DFT results

a-InGaZnO4 at a low density of 4.75 g/cm³, O atom (bonded to 2 In and 2 Zn; 3.54 Å from the defect) at an O vacancy holding one H (charge -1; as H on metal; the missing O was bonded to 1 In, 1 Ga and 1 Zn; nearest metals In at 1.7 Å, Zn at 1.8 Å, Ga at 2.3 Å, In at 3.7 Å and In at 4.2 Å)
functional: r2SCAN
remark: such values missed their lab check; a learned potential made the glass; metals trap two of the electrons, and in HSE06 such forms are almost never as stable as charge +1; the sign means little, as η is near 1
¹⁷O quadrupolar coupling constant C_Q: 1.93 MHz
quadrupolar asymmetry: 0.91